Computed values

[PET-OMat-S (machine-learned potential)] tetragonal Ca5Mg4Al intermetallic (P4/mmm): formation energy = -0.10 eV/atom
[GGA-PBEsol] orthorhombic niobium gallium nitride (Nb3GaN) (Cmcm): formation energy = -0.81 eV/atom
[r²SCAN+D4] Bi5SbTe9 (Cm) (remark: doubtful: it includes the strain energy of another functional's geometry): formation energy = -0.24 eV/atom
[optB88-vdW] monoclinic rubidium telluride (Rb2Te5) (C2/m) (remark: doubtful: it includes the strain energy of another functional's geometry): formation energy = -0.57 eV/atom
[GGA-PBEsol] monoclinic La5 O12 Pb1 Si1 (C2): formation energy = -2.87 eV/atom
[SevenNet-l3i5 (machine-learned potential)] monoclinic Ga2 Ge2 O7 (C2/c): formation energy = -1.72 eV/atom
[r²SCAN] delta-SrSiO3: formation energy = -3.26 eV/atom [observed: SrSiO3 (C2/c): formation enthalpy = -1601 kJ/mol (298 K)]
[PET-OMat-S (machine-learned potential)] monoclinic MgCu2Zn6 intermetallic (C2/m): formation energy = -0.04 eV/atom